Simulation summary

We ran ωB97M-V//r2SCAN+rVV10 with a CCSD(T) cluster correction on the reaction O-H* + SiMe3Cl + H2O → O-SiMe3* + HCl + H2O (first ligand exchange) on SiO2(101) surface (α-cristobalite) bearing 4.9 OH/nm² as single silanols (1.63 nm² surface cell) (remark: not checked against measurements) and found that its E_ads of both co-adsorbed molecules before reaction (negative if bound) is -1.25 eV, its reaction energy with both reactants and products at infinite separation is -0.33 eV, its energy of reaction from isolated reactants to adsorbed products, before any product desorbs is -1.10 eV and its E(both gaseous products desorbed) − E(both adsorbed) is 0.77 eV.